Calculated properties

| compound | symmetry | theory | result |
|---|---|---|---|
| sulvanite-type Cu3NbS4 | - | a learned potential, Reuss's bound at 300 K, on a structure that the potential relaxed and DFT didn't | MLIP-predicted bulk modulus (Reuss average) at 300 K 39.2 GPa |
| Ni5CoS8 | R-3m | r²SCAN | ΔHf -0.51 eV/atom |